First-principles data

hydroxylated monoclinic HfO2(-111), with 2.3 terminal OH and 2.3 bridging OH per nm², Zr atom (in C4H13N2OZr; bonded to O and 2 N, and to 2 O of the surface) of the adsorbed product of the step O-Zr(NMe2)3* + H2O → O-Zr(NMe2)2(OH)* + HNMe2 (earlier: Zr(NMe2)4 binds at O-H and loses NMe2 as HNMe2), coverage 0.76 per nm² / r²SCAN on r²SCAN+rVV10 geometries (remark: the product may have lower forms) / atoms-in-molecules (AIM) charge on Zr in the ground state 2.50 e / final-state Bader charge of Zr, including the core-hole charge 2.49 e / adsorbate Bader electron gain in the core-hole state (overstates charge transfer) 0.43
HfZrO<sub>4</sub> [Pc, no. 7], defect pair of F on the O site and La on the Hf site (F<sub>O</sub>–La<sub>Hf</sub>), polar orthorhombic polymorph, (001) planes occupied alternately by hafnium and zirconium, defect of net charge -2 at the oxygen position 2.04 to 2.16 Å from 2 Zr and 2.13 Å from 1 Hf / r²SCAN / net atomic charge from Bader analysis for one Zr atom 2.8 Å from the center of the defect 2.19 e / net atomic charge from Bader analysis for one O atom 3.2 Å from the center of the defect -1.33 e / 2-atom average of the O net atomic charge (Bader) at 3.3 Å from the defect center -1.35 e / net atomic charge from Bader analysis for one O atom 3.4 Å from the center of the defect -1.34 e / net atomic charge from Bader analysis for one O atom 3.5 Å from the center of the defect -1.33 e / 2-atom average of the O net atomic charge (Bader) at 3.7 Å from the defect center -1.33 e
monoclinic ZrO<sub>2</sub>, Os on the Zr site (Os<sub>Zr</sub>), charge -2, atom: Zr with 7 O at 2.03 to 2.45 Å and 1 Os at 2.79 Å, 2.8 Å from the defect / r²SCAN / QTAIM atomic charge of Zr in the ground state 2.54 e / Δq<sub>Bader</sub>(Zr) relative to the pristine bulk -0.12 e